First-principles data

GFN1-xTB (tight binding) run on ordered AgCl0.5I0.5 in P4mm (remark: doubtful: it relaxed to a cell whose proportions differ from the given one's by over 8%) finished: volume = 26 Å³/atom
LDA run on ordered Zr0.5Ti0.5MoSi2 in Pmm2 finished: volume = 15 Å³/atom
PBE run on ordered W0.4Mo0.6N in P-6m2 finished: volume = 10 Å³/atom
rev-vdW-DF2 run on ordered PbSe0.6Te0.4 in C2/m, (0001) biaxial strain, ε = -0.8% finished: volume = 32 Å³/atom